Q: What does PBEsol give for AgSb2 (P-3m1)?
A: The cell volume per atom is 24.5 Å^3/atom.

Task: estimate the PBEsol result for Cr3W5 (Im-3m) (remark: without LO-TO splitting).
Answer: ω_max(Γ) 298 cm⁻¹

Q: What does optPBE-vdW give for SiTe8V4 (F-43m)?
A: The cell volume per atom is 25.8 Å^3/atom.

Task: estimate the HSE12 result for Ti3Mo2Si2C7 (R3m).
Answer: cell volume per atom 12.0 Å^3/atom

Task: estimate the PBEsol result for Au2BiGe2Sb (Pm) (remark: without LO-TO splitting).
Answer: ω_max(Γ) 159 cm⁻¹

Task: estimate the rev-vdW-DF2 result for CuScSe2 (P3m1).
Answer: cell volume per atom 24.3 Å^3/atom

Q: What does MACE-MPA-0 (machine-learned potential) give for Co2GaHg3Ni2 (Fmmm)?
A: The ΔEf is 0.26 eV per atom.

Q: What does r2SCAN give for ordered Ga0.2In0.8As0.6P0.4 (R3m) (at 3 GPa)?
A: The frequency of the lowest Γ-point optical mode (negative values denote imaginary frequencies) is 33.05 cm⁻¹.

Task: estimate the HSE06 result for Ni5Pt (P-6m2) (+0.75% biaxial strain in the (0001) plane) (remark: doubtful).
Answer: total energy per atom referenced to zero strain -0.976 meV atom⁻¹ and average in-plane stress (σxx + σyy)/2 (tensile > 0) 2.744 GPa

Q: What does PBEsol give for Na5BrI4 (I4/mmm) (remark: without LO-TO splitting)?
A: The ω_max(Γ) is 181 cm⁻¹.

Q: What does PET-OMat-S (machine-learned potential) give for ordered PbGe0.5Si3.5 (Imm2)?
A: The ΔEf is 0.24 eV per atom.

Task: estimate the revM11 result for alpha-BeO (+3.6% uniaxial strain along [1-100]).
Answer: calculated bandgap 15.37 eV
Measurements on unstrained BeO (P63mc) find a band gap of 10.5 eV (300 K, average over anisotropy).

Q: What does HSEsol give for ScSnSbTe4 (R3m) (-2% uniaxial strain along [0001])?
A: The calculated bandgap is 0.54 eV.

Q: What does GFN1-xTB (tight binding) give for ordered AlP0.5As0.5 (P-4m2) (at 2 GPa)?
A: The cell volume per atom is 20.9 Å^3/atom.

Task: estimate the HSE06 result for La2LuScO6 (P21/c).
Answer: theoretical density 7.063 g/cm^3, avg. NN distance rNN 2.174 Å, unit cell dimension a 5.734 Å, b lattice parameter 5.907 Å, c 10.02 Å and angle between the a and c axes of the conventional cell 124.7 deg

Q: What does PBEsol give for H4K4SSe2Te (Cm)?
A: The static dielectric constant κ is 7.0.